DFT results

PBEsol on HSE06 geometries run on bixbyite In₂O₃, In-site Ga, charge +1, spin 1/2, on the In site with 6 O at a mean 2.18 Å, about C1 symmetry, nucleus: In with 5 O at 2.09 to 2.19 Å, 2.54 Å from the atom with the most spin (remark: the isotropic part lacks core polarization) finished: A_iso(¹¹⁵In) = -121 MHz, anisotropic ¹¹⁵In hyperfine interaction constant b (A∥ = a + 2b) = -0.39 MHz